Calculations on AlGaMo4W2 in Pmmm with AM05 (remark: doubtful: it includes the strain energy of another functional's geometry) yield an energy of mixing from WMo2Al and WMo2Ga in the P42/mmc structure of -0.447 meV/atom.